At the r2SCAN level, RuZrN2 (space group C2/m) shows a formation energy of -0.97 eV/atom.

At the LDA level, C4H6N6Se3 (space group C2/c, #15) (remark: doubtful: it includes the strain energy of another functional's geometry) shows a formation energy of -0.11 eV/atom.

At the MACE-MPA-0 (machine-learned potential) level, O6Pb2SnTi (space group P4/mmm, #123) shows a formation energy of -1.97 eV/atom.

According to PET-OMat-S (machine-learned potential), Cu2FeNi (space group P4mm, #99) has a formation energy of 0.03 eV/atom.

According to PBEsol, Cd3Pb2Se3Te2 (space group R3m, #160) has a formation energy of -0.34 eV/atom.

According to PET-OMat-S (machine-learned potential), Ga12Ti (space group Im-3, #204) has a formation energy of -0.08 eV/atom.

Experiment gives HgS (P3121) a formation enthalpy of -58.16 kJ/mol, or -0.3014 eV/atom (298 K, red form). According to optB86b-vdW, wurtzite HgS (space group P6_3mc, #186) has a formation energy of -0.18 eV/atom.

In the lab, CV (Fm-3m) shows a formation enthalpy of -0.523 eV/atom (298 K). At the MS1 level, CV (space group P6_3/mmc, #194) (NiAs-type input structure) shows a formation energy of -0.21 eV/atom.

According to LDA, Al2As8BiIn8Sb (space group Pm, #6) (remark: doubtful: it includes the strain energy of another functional's geometry) has a formation energy of -0.17 eV/atom.

According to r²SCAN+SOC, MoS4Ta (space group Pmmn, #59) (remark: doubtful: it includes the strain energy of another functional's geometry) has a formation energy of -1.10 eV/atom.

At the PBEsol level, Ge3Ru4Ta (space group I4/mmm, #139) shows a formation energy of -0.31 eV/atom.

According to HSE06, TiIr (space group P4/mmm) (remark: doubtful: it includes the strain energy of another functional's geometry) has a formation energy of -1.04 eV/atom.

At the PET-OMAD-S (machine-learned potential) level, ZrPd2Al (space group P63/mmc) shows a formation energy of -0.85 eV/atom.

According to r2SCAN, ReSTe (space group Cm) (remark: doubtful: it includes the strain energy of another functional's geometry) has a formation energy of -0.19 eV/atom.

According to PBEsol, FeGa5Y3 (space group P-62m, #189) has a formation energy of -0.60 eV/atom.

At the r2SCAN level, KTe2Zr (space group R3m, #160) shows a formation energy of -1.16 eV/atom.

According to r2SCAN, AuGaSe4Zn2 (space group Amm2, #38) has a formation energy of -0.54 eV/atom.

According to MACE-MPA-0 (machine-learned potential), TiTa3C4 (space group C2/m) has a formation energy of -0.75 eV/atom.

At the AM05 level, CdCu2GeTe4 (space group P1, #1) (remark: doubtful: it includes the strain energy of another functional's geometry) shows a formation energy of 0.01 eV/atom.

According to PET-MAD-S 1.6 (machine-learned potential), Al4As4B3N3 (space group R3m, #160) has a formation energy of -0.13 eV/atom.

At the HSE06 level, Nb4Al3 (space group P6/mmm) shows a formation energy of -0.37 eV/atom.

According to PBEsol, CrFe2Ru (space group I4/mmm, #139) (remark: doubtful) has a formation energy of 0.07 eV/atom.

According to RPA@r²SCAN, Ca2MoO6Sc (space group C2/m, #12) (remark: doubtful: it includes the strain energy of another functional's geometry) has a formation energy of -3.00 eV/atom.

According to LAK, FrRb2TaTe4 (space group I-42m, #121) (remark: doubtful: it includes the strain energy of another functional's geometry) has a formation energy of -0.91 eV/atom.

According to MACE-MPA-0 (machine-learned potential), As3BIn4Sb2 (space group Cm, #8) has a formation energy of -0.01 eV/atom.

According to PET-OMat-S (machine-learned potential), Fe2PtRh5 (space group I4/mmm, #139) has a formation energy of -0.07 eV/atom.

At the MACE-MPA-0 (machine-learned potential) level, Co4FeGa2Mn (space group R-3m, #166) (R-3m configuration, 50% heteroatomic pairs) shows a formation energy of -0.19 eV/atom.

According to r2SCAN, NNbRu (space group P4/nmm, #129) has a formation energy of -0.69 eV/atom.

According to PET-MAD-S 1.6 (machine-learned potential), HgLi2S2Se2Si (space group Fmm2, #42) has a formation energy of -0.93 eV/atom.

At the BEEF-vdW level, As4Te3 (space group R-3m, #166) (remark: doubtful: it includes the strain energy of another functional's geometry) shows a formation energy of 0.06 eV/atom.

According to PET-OMat-S (machine-learned potential), Mo2NiW2 (space group P1, #1) has a formation energy of 0.17 eV/atom.

According to SevenNet-0 (machine-learned potential), GePd2S6 (space group C2/m, #12) (remark: doubtful: it includes the strain energy of another functional's geometry) has a formation energy of -0.16 eV/atom.